Computed values

DFT (r2SCAN) predicts that a neutral Ce vacancy in CeN (Fm-3m) (32-atom cell) (remark: doubtful: the cells may be in different spin or electronic states, so their differences needn't come from the stated change) has a M_tot per cell of 9.086 μB.
DFT-LDA predicts that a (001)-oriented surface of Sn4Al (Ccce) (13.2 Å film) (remark: doubtful: it includes the strain energy of another functional's geometry) has a surface energy σ of 0.61 J/m2.